Simulation summary

## monoclinic TaNaS3 (space group Cc), under an applied pressure of 2 GPa
DFT (PBEsol) results
enthalpy relative to the R3m structure: -123.5 meV/atom

## WS2 (space group Pa-3), at 0.5 GPa
PET-OMat-S (machine-learned potential) results
remark: doubtful: it includes the strain energy of another functional's geometry
enthalpy relative to the R3m structure: 655.3 meV/atom

## rhombohedral V3MnLi2O8 (space group R-3m), under an applied pressure of 2 GPa
LAK results
remark: doubtful: it includes the strain energy of another functional's geometry
enthalpy relative to the R3m structure: -0.72 meV/atom

## orthorhombic ZnSiN2 (space group Pna21), at 5 GPa
DFT-LDA results
enthalpy relative to the R3m structure: -322.3 meV/atom

## cubic ZnS (space group F-43m), under an applied pressure of 12 GPa
DFT (PBEsol) results
enthalpy relative to the R3m structure: -1.06 meV/atom